Calculated properties

Within PBEsol, the (112̄0) face of VPd₂Au [R3m, no. 160] (6.9 Å thin film) is found to have a D(E) averaged from about 0.2 eV below to about 0.2 eV above E_F of 0.904 states/eV per atom.

full-Heusler FeCo₂Ga was studied in rev-vdW-DF2, where its D(E) averaged from about 0.2 eV below to about 0.2 eV above E_F equals 0.304 states/eV per atom, its ⟨v_F⟩ equals 5.629 10⁵ m/s, its electron spin polarization in an energy window around E_F equals 42.76 % and its highest spin magnetic moment among all atomic sites equals 2.702 μB.

Within PBEsol, the (100) surface of HfZr2Ga2 [P4/mbm] (10.8 Å film) is found to have a D(E) averaged from about 0.2 eV below to about 0.2 eV above E_F of 1.219 states/eV per atom.

Sc2Ru3Al [Cmmm] was studied in r²SCAN+SOC, where its D(E) averaged from about 0.2 eV below to about 0.2 eV above E_F equals 0.788 states/eV per atom.

The (100) surface of ScRuNiSi2 [I-4m2] (9.6 Å film) was studied in HSE12s, where its D(E) averaged from about 0.2 eV below to about 0.2 eV above E_F equals 0.301 states/eV per atom.

Within r²SCAN+SOC, the (112̄0) face of Ca₄Ag₂InGa [R3̄m, no. 166] (7.8 Å thin film) is found to have a D(E) averaged from about 0.2 eV below to about 0.2 eV above E_F of 0.705 states/eV per atom.

The (100) face of α-VIr [Cmmm, no. 65] (11.5 Å thin film) was studied in HSE06, where its D(E) averaged from about 0.2 eV below to about 0.2 eV above E_F equals 0.568 states/eV per atom.

The (100) face of LaMnRuP₂ [I4̄m2, no. 119] (10.0 Å thin film) was studied in LDA, where its D(E) averaged from about 0.2 eV below to about 0.2 eV above E_F equals 0.868 states/eV per atom, its electron spin polarization in an energy window around E_F equals -16.32 % and its highest spin magnetic moment among all atomic sites equals 1.962 μB.

Within r²SCAN, the (001) face of AuIn [Cmcm, no. 63] (6.4 Å thin film) is found to have a D(E) averaged from about 0.2 eV below to about 0.2 eV above E_F of 0.448 states/eV per atom.

Within HSE06, the (010) face of La₃Pt₄Ge₂ [C2/m, no. 12] (4.3 Å thin film) is found to have a D(E) averaged from about 0.2 eV below to about 0.2 eV above E_F of 0.469 states/eV per atom.

The (112̄0) face of Mn₃Co₃Si₂ [R3m, no. 160] (9.8 Å thin film) was studied in PBEsol (remark: doubtful: the cells may be in different spin or electronic states, so their differences needn't come from the stated change), where its D(E) averaged from about 0.2 eV below to about 0.2 eV above E_F equals 0.620 states/eV per atom, its electron spin polarization in an energy window around E_F equals 41.45 % and its highest spin magnetic moment among all atomic sites equals 3.234 μB.

The (010) face of IrBiSe [P2₁/c, no. 14] (9.5 Å thin film) was studied in LDA, where its D(E) averaged from about 0.2 eV below to about 0.2 eV above E_F equals 0.666 states/eV per atom.

Within r²SCAN, the (100) surface of Pd3Ni7 [C2/m] (6.4 Å film) is found to have a D(E) averaged from about 0.2 eV below to about 0.2 eV above E_F of 1.139 states/eV per atom, an electron spin polarization in an energy window around E_F of -75.93 % and a highest spin magnetic moment among all atomic sites of 1.061 μB.

IrIn₂ [Fm3̄m, no. 225] was studied in optB88-vdW, where its D(E) averaged from about 0.2 eV below to about 0.2 eV above E_F equals 0.495 states/eV per atom and its ⟨v_F⟩ equals 8.196 10⁵ m/s.

Within GAM, the (001) surface of Hf4NbN5 [I4/m] (9.0 Å film) is found to have a D(E) averaged from about 0.2 eV below to about 0.2 eV above E_F of 0.409 states/eV per atom.

The (110) face of Ge₂SnTe₄ [C2/m, no. 12] (15.5 Å thin film) was studied in PBEsol, where its D(E) averaged from about 0.2 eV below to about 0.2 eV above E_F equals 0.350 states/eV per atom.

The (001) face of Au₆Sn₂Bi [C2/c, no. 15] (14.0 Å thin film) was studied in PBEsol, where its D(E) averaged from about 0.2 eV below to about 0.2 eV above E_F equals 0.346 states/eV per atom.

Hf₄CN [Cmmm, no. 65] was studied in LDA, where its D(E) averaged from about 0.2 eV below to about 0.2 eV above E_F equals 0.504 states/eV per atom.

Within r²SCAN, the (112̄0) face of Ir₂CoZn [R3m, no. 160] (4.0 Å thin film) is found to have a D(E) averaged from about 0.2 eV below to about 0.2 eV above E_F of 0.688 states/eV per atom, an electron spin polarization in an energy window around E_F of -29.67 % and a highest spin magnetic moment among all atomic sites of 2.177 μB.

The (110) surface of MnIrCoAl [F-43m] (10.3 Å film) was studied in MGGAC, where its D(E) averaged from about 0.2 eV below to about 0.2 eV above E_F equals 0.588 states/eV per atom, its electron spin polarization in an energy window around E_F equals 2.74 % and its highest spin magnetic moment among all atomic sites equals 3.896 μB.

The (001) face of Rh₂B [Pnnm, no. 58] (4.7 Å thin film) was studied in HISS+SOC, where its D(E) averaged from about 0.2 eV below to about 0.2 eV above E_F equals 0.410 states/eV per atom.

Within PBEsol, the (112̄0) face of TiTa₆Nb₂ [P3̄m1, no. 164] (9.2 Å thin film) (remark: doubtful) is found to have a D(E) averaged from about 0.2 eV below to about 0.2 eV above E_F of 1.409 states/eV per atom.

Within HSE06, the (001) face of CoRuP₂ [P2₁/m, no. 11] (5.8 Å thin film) (remark: doubtful) is found to have a D(E) averaged from about 0.2 eV below to about 0.2 eV above E_F of 0.457 states/eV per atom.

Within MGGAC, ZrIrPtZn [I4̄m2, no. 119] is found to have a D(E) averaged from about 0.2 eV below to about 0.2 eV above E_F of 0.300 states/eV per atom and a ⟨v_F⟩ of 7.578 10⁵ m/s.

The (010) face of Zr₂CoNi [P2₁/m, no. 11] (6.0 Å thin film) was studied in r²SCAN, where its D(E) averaged from about 0.2 eV below to about 0.2 eV above E_F equals 0.793 states/eV per atom.

The (100) face of Au₅Ag [Cmmm, no. 65] (12.4 Å thin film) was studied in r²SCAN+D3(BJ), where its D(E) averaged from about 0.2 eV below to about 0.2 eV above E_F equals 0.256 states/eV per atom.

RhSn [P63/mmc] was studied in HSE06, where its D(E) averaged from about 0.2 eV below to about 0.2 eV above E_F equals 0.289 states/eV per atom and its ⟨v_F⟩ equals 9.943 10⁵ m/s.

The (110) face of Ti₄Ru₅Ga [P4/mmm, no. 123] (4.3 Å thin film) was studied in PBEsol, where its D(E) averaged from about 0.2 eV below to about 0.2 eV above E_F equals 1.112 states/eV per atom.

The (100) surface of Mg3Y2Co2 [Cmmm] (3.7 Å film) was studied in BLYP+SOC, where its D(E) averaged from about 0.2 eV below to about 0.2 eV above E_F equals 0.982 states/eV per atom, its highest spin magnetic moment among all atomic sites equals 1.007 μB and its magnitude of the largest atomic orbital magnetic moment equals 0.052 μB.

The (100) face of VPd₂NiGe₂ [P2₁/m, no. 11] (12.4 Å thin film) was studied in HSEsol, where its D(E) averaged from about 0.2 eV below to about 0.2 eV above E_F equals 0.424 states/eV per atom.

Within r²SCAN, the (101̄0) face of Mg₂Ni₃As [P6₃/mmc, no. 194] (8.6 Å thin film) is found to have a D(E) averaged from about 0.2 eV below to about 0.2 eV above E_F of 0.593 states/eV per atom.

A slab cut parallel to the (110) plane of NiAu₂Zn (with a thickness of about 8 Å) was studied in TM, where its D(E) averaged from about 0.2 eV below to about 0.2 eV above E_F equals 0.481 states/eV per atom.